Ca3In2O6 (calcium indium oxide) (#26)
functional: DD-r2SCANH with spin-orbit coupling
offset of the lowest direct gap above the band gap computed with DD-r²SCANH: 0.00 eV

intermetallic Na4Au3Al (#160)
functional: DFT-r2SCAN
G-modulus: 5 GPa
Young modulus: 15 GPa

K2NiF4-type RuBa2O4 (#139)
functional: DFT-r2SCAN
remark: the magnetic order is undecided
maximum on-site magnetic moment: 1.15 Bohr magnetons
μ0M: 0.22 T
Fermi-level spin polarization magnitude: 92 %
FM stabilisation energy against the most favourable competing order: 3 meV per magnetic atom

PtCuSbS3 (#19)
functional: Boltzmann equation in r2SCAN
off-diagonal fraction κOD/κL at 300 K (BTE, r2SCAN): 4.82 %
max-to-min anisotropy ratio of the phonon thermal conductivity at 300 K from r²SCAN BTE calculations: 1.94
300 K lattice thermal conductivity (LTC) in the lowest-κ direction from r2SCAN Boltzmann transport calculations: 2.03 W/(m·K)
average frequency-normalised phonon linewidth at 300 K (Boltzmann transport, r2SCAN): 1.44 %
r2SCAN direction-averaged lattice thermal conductivity κL at 300 K: 2.74 W/(m·K)

SrRh6Si4 (strontium rhodium silicide) (#187)
functional: DFT-r2SCAN
mean interband contribution to Im ε between 800 and 2500 nm: 30.2
average C_abs/V of a small sphere in water (λ = 700–1350 nm): 4.4 μm² per μm³
average C_abs/V of a small sphere in water (λ = 400–700 nm): 14.8 μm² per μm³

Sb2SeS2 (#62)
functional: an independent-particle absorption spectrum (r2SCAN, shifted to HSE06's gap)
calculated absorption onset offset E_onset − Eg: 0.23 eV
birefringence at a wavelength of 589 nm: 0.930
n(589 nm): 3.77

Ni2CuB (nickel copper boride) (#12), (20-1) surface, no spin
functional: DFT-r2SCAN
work function Φ: 4.87 eV

L12 In3Sc
functional: phonons alone in r2SCAN, at 300 K
conduction-electron mean free path at 300 K calculated with r2SCAN plus any correction for spin-orbit interaction: 8.4 nm
r2SCAN electron-phonon resistivity at 300 K, SOC-corrected where applicable: 15.14 μΩ·cm

Cd4BeIn2Te8 (cadmium beryllium indium telluride) (#119)
functional: r2SCAN+rVV10
theoretical density: 5.75 g/cm³
energy above the convex hull of competing phases: 26 meV atom⁻¹
cohesive energy Ec: 2.77 eV atom⁻¹

BaMg2P2 (barium magnesium phosphide) (#164)
functional: r2SCAN+rVV10
max. AOFM for longitudinal acoustic waves: 5.14 10⁻¹⁵ s³/kg
Brillouin figure (n⁷p²/ρv)_max: 468 10⁻⁹ m² s/kg
dn_avg/dP: 5.25 10⁻³ per GPa
maximum stress-optic coefficient: 17.6 per TPa

In3AsP2 (#9)
functional: DFT-HSE06
calculated min. direct gap: 1.00 eV

NeP2 (#164)
functional: r2SCAN+D4
G-modulus: 15 GPa
Young modulus: 36 GPa

Bi2OSe2 (P4/nmm)
functional: G0W0@r2SCAN (with r2SCAN's spin-orbit coupling added)
calculated min. direct gap (G0W0, incl. SOC): 0.66 eV
smallest vertical gap minus band gap by single-shot GW including spin-orbit effects: 0.00 eV

Rh3HgPbS2 (rhodium mercury lead sulfide) (#166)
functional: DFT-r2SCAN
V/N: 18.7 A^3/atom

Ca2Pd2Ge (calcium palladium germanide) (#15)
functional: DFT-r2SCAN
minimum over directions of the phonon-limited resistivity ρ at 300 K (r2SCAN, with SOC correction if any): 26.70 μΩ·cm

CuVP2O8 (#2)
functional: r2SCAN+U
E_f: -2.21 eV atom⁻¹

CsCuSe2 (cesium copper selenide) (#14)
functional: DFT-r2SCAN
compression modulus: 23 GPa

intermetallic Ba4Sn2Bi5 (#10)
functional: r2SCAN+rVV10, with independent particles
optical constant k of the film at 193 nm: 1.76
film refractive index at 193 nm: 1.05
absorber thickness for OD = 3 at λ = 193 nm: 64 nm

YZr2N3 (yttrium zirconium nitride) (#139)
functional: r2SCAN, for the best-conducting or the mean polarisation
lowest plasmon resonance energy (max-conductivity or avg. polarization): 2.56 eV

ordered Mg0.75Hg0.25Te (#121), temperature: 600, bands: hse06, carriers: holes, doping: 19
functional: perturbation theory (r2SCAN)
electronic dielectric constant supplied to AMSET: 6.1

Sc2InAl (P4/mmm), (101) surface
functional: DFT-r2SCAN
specific surface energy: 1.35 J/m²

In2Te2S (R3m), temperature: 600, bands: hse06, carriers: holes, doping: 19
functional: r2SCAN's bands fitted to HSE06's (with spin-orbit coupling)
HSE06 band gap of the underlying bands, including spin–orbit coupling: 1.05 eV

chalcopyrite CuAlSe2 (I-42d), temperature: 600, bands: hse06, carriers: holes, doping: 19
functional: strained cells' levels (r2SCAN, without spin-orbit coupling)
deformation potential E_def of the valence band: 0.7 eV

Sr3(BO3)P (P63/mmc)
functional: DFT-r2SCAN
net magnetic moment μ: 0.00 μ_B/atom